* CsCl-type GdCd (Pm-3m): DFT (r2SCAN) K_0 57 GPa
* Ag2CdSiTe3Se (Cm, no. 8): DFT (r2SCAN) K_0 45 GPa
* Ti2ON2 (Cmc21): r2SCAN+rVV10 K_0 77 GPa
* Mg3Hg2Se5 (I-4m2, no. 119): r2SCAN+rVV10 K_0 52 GPa
* NaSbSe2 (R-3m): DFT (r2SCAN) K_0 40 GPa
* ScNbC2 (R-3m): DFT (r2SCAN) K_0 235 GPa
* ScGeTe3 (P-31m, no. 162): r2SCAN+rVV10 K_0 26 GPa
* Sm2CoC (Immm, no. 71): DFT (r2SCAN) K_0 58 GPa
* Ca2NdNbO6 (Pc): DFT (r2SCAN) K_0 141 GPa
* GdPb (P4/mmm, no. 123): DFT (r2SCAN) K_0 58 GPa
* Fe5(PO4)4 (P-1, no. 2): DFT (r2SCAN) K_0 74 GPa
* Mo2Si (I4/mcm, no. 140): DFT (r2SCAN) K_0 260 GPa
* BaGa2GeS6 (P1, no. 1): DFT (r2SCAN) K_0 35 GPa
* MnGa2S4 (I-4, no. 82): r2SCAN+rVV10 K_0 47 GPa
* Mo4Cr3 (I4/mmm, no. 139): DFT (r2SCAN) K_0 181 GPa
* ZrTa2C3 (C2/m): DFT (r2SCAN) K_0 302 GPa